Computed values

[scalar-relativistic Hartree-Fock] pair of neutral Zn and Sb atoms in vacuum, energies in the center-of-mass system, collision at zero impact parameter, lowest state found (remark: not checked against measurements): apsis of the collision at 1 eV = 2.293 Å, apsis of the collision at 3 eV = 2.034 Å, apsis of the collision at 10 eV = 1.691 Å, apsis of the collision at 30 eV = 1.401 Å, apsis of the collision at 100 eV = 1.116 Å, apsis of the collision at 300 eV = 0.884 Å
[PBE0-D3(BJ)//ωB97X-D3(BJ)] gas-phase negative-ion formation process GeI + e⁻ → I⁻ + Ge (remark: not checked against measurements; an atom's spin-orbit lowering may be too small): thermochemical onset at 0 K = 0.01 eV
[ωB97X-D3(BJ)] gaseous AlMe(CF3), name: methyl(trifluoromethyl)aluminium: minimum center–ligand bond length r(Al–C) = 1.956 Å, longest center-to-ligand Al–C distance = 2.052 Å, ∠C–Al–C = 112 deg
[r2SCAN+rVV10] HfI₄ on a-SiO₂ with 4.1 F per nm², intact molecule, surface coverage 0.69 nm^-2 (remark: not checked against measurements; one small patch, and a learned potential made the glass; the surface is metastable, as it has a lower form): E_ads (negative for stable adsorption) = -0.56 eV
[DFT (r2SCAN)] Mg-Ta co-doped wurtzite AlN with 25% Mg and 12.5% Ta on the cation sites, (0001) growth plane, -2% biaxial strain, disorder represented by a single quasi-random Al₃₀Mg₁₂Ta₆N₄₈ supercell (remark: the same calculation in r2SCAN+rVV10 missed its lab check): high-frequency dielectric constant perpendicular to the c axis = 4.71, electronic dielectric constant along [0001] = 5.06
[PBEsol on HSE06 geometries] 4H-silicon carbide (P6₃mc), oxygen-oxygen pair (O(C)–O(C)), 4H polytype, charge -1, spin 1/2, on the hexagonal site of C and the hexagonal site of C, about C1 symmetry, nucleus: Si with 3 C at 1.90 to 1.95 Å, 2.98 Å from the atom with the most spin (remark: the isotropic part lacks core polarization): ²⁹Si Fermi contact term = -122 MHz, anisotropic ²⁹Si hyperfine constant b (A∥ = a + 2b) = -10.4 MHz
[PBEsol on HSE06 geometries] zinc-blende GaAs (F-43m), vacancy of Ga, charge 0, spin 3/2, about C3v symmetry, nucleus: As with 3 Ga at 2.46 Å, with the most spin (remark: not a gapped ground state in this method): local spin population from Voronoi analysis = 0.458 electrons
[r2SCAN+rVV10] clean Ni(100) surface after uptake of 12.5 S atoms/nm², reaction 1/2 S2(g) → S(surface), surface unit cell of 0.96 nm² (remark: this method missed its lab check; a rebuilt layer, which a real surface needn't reach; this coverage is unstable against its neighbours, or a lower structure was missed): ΔEr averaged over coverage from 0 to this value = -2.54 eV, mean differential reaction energy over the coverage step from 8.3 per nm² to this coverage = -1.00 eV